Q: What does r²SCAN on r²SCAN+rVV10 geometries give for a Ga atom (in C2H6GaO; bonded to O and C, and to 2 O of the surface) of the adsorbed product of the step O-GaMe2* + N2O → O-GaMe(OMe)* + N2 (earlier: GaMe3 binds at O-H and loses Me as CH4) on hydroxylated (010) face of beta-Ga2O3 bearing 5.8 terminal and 5.8 bridging OH groups per square nanometer (adsorbed at an areal density of 0.73/nm²) (remark: the product may have lower forms)?
A: The net Bader charge of the gallium atom in the ground state is 1.68 e, the atoms-in-molecules (AIM) charge on Ga with the core vacancy present and its charge counted is 2.04 e and the ΔN_Bader of the adsorbate (core-hole state minus ground state, overestimates charge transfer) is 0.32.